| Crystal | Symmetry | Case | Theory | Remark | Result |
|---|---|---|---|---|---|
| CsAsH | C2/m, monoclinic | (010) surface plane, 14.1 Å film | r2SCAN+D3(BJ)+SOC | doubtful: it includes the strain energy of another functional's geometry | surface energy σ 0.45 J/m2 |
| LaBiO2Te | I4mm, tetragonal | - | r2SCAN+D4 | - | volume per atom 21.1 Å3/atom |